compound & case & theory & result \\
\hline
pre-reaction complex of the gas-phase protolysis MoCl$_2$F$_2$ + HF → MoClF$_3$ + HCl & triplet & ωB97X-D3(BJ) & H-Cl distance (bond that the reaction forms) 2.48 Å; H-Cl Mayer bond order (bond that the reaction forms) 0.04 \\
an intermediate of the gas-phase protolysis W(NH2)3Cl2 + NH3 → W(NH2)4Cl + HCl & doublet, whose only reacting bonds are the old H-N and the new W-N, off the path & ωB97X-D3(BJ) & H-Cl distance (bond that the reaction forms) 2.04 Å; H-Cl Mayer bond order (bond that the reaction forms) 0.23 \\
TS of the protolysis PtCl₂(CO)₂(g) + (CH₃)₂NNH₂(g) → Pt(CH₃N(CH₃)NH)Cl(CO)₂(g) + HCl(g) & S = 0 pathway & ωB97X-D3(BJ) & H-Cl distance (forming bond) 1.36 Å; H-Cl Mayer bond order (forming bond) 0.80 \\
pre-reaction complex of the gas-phase protolysis Sc(OH)Cl$_2$ + H$_2$O → Sc(OH)$_2$Cl + HCl & singlet & ωB97X-D3(BJ) & H-Cl distance (bond that the reaction forms) 2.96 Å; H-Cl Mayer bond order (bond that the reaction forms) 0.00 \\
pre-reaction complex of the gas-phase protolysis Ti(CH$_3$O)$_3$Cl + CH$_3$OH → Ti(CH$_3$O)$_4$ + HCl & singlet & ωB97X-D3(BJ) & H-Cl distance (bond that the reaction forms) 2.59 Å; H-Cl Mayer bond order (bond that the reaction forms) 0.03 \\
the reactant complex of the gas-phase protolysis InCl3 + CH3SH → In(CH3S)Cl2 + HCl & singlet & ωB97X-D3(BJ) & H-Cl distance (bond that the reaction forms) 3.41 Å; H-Cl Mayer bond order (bond that the reaction forms) 0.00 \\